Simulation summary

vdW-DF gives Ti₂BiSb₃ (titanium bismuth antimonide) (space group Fmm2, #42) a volume of 24 Å³/atom.
SG4 predicts that C₄Se₆ (space group P2₁/c, #14) (at 1 GPa) (remark: doubtful) has a mean electron effective mass of 1.23 m_e.
TASK gives BaPdS2 (space group Cmcm) (-3% biaxial strain in the (001) plane, other dimensions held) (remark: doubtful) a hole mass (harmonic mean over directions) of 1.218 m_e.
r²SCAN+rVV10 predicts that Al8Sn (space group I4/mmm) has a formation energy of 0.1 eV/atom.